First-principles data

1. hafnium iron arsenide (HfFeAs) [P-62m, hexagonal], at the lattice parameters of NbFeAs: PBEsol average nearest-neighbor distance ⟨dNN⟩ 2.457 Å, mean Hf-site bond distance (CN = 15) 2.884 Å
2. NbMo intermetallic [Pm-3m, cubic]: LDA DOS near EF (about ±0.2 eV) 0.556 states/eV per atom, ⟨vF⟩ 8.865 10⁵ m/s, Voigt–Reuss–Hill shear modulus 89.94 GPa, E_Hill 240.2 GPa, C11 423.8 GPa, C12 152.4 GPa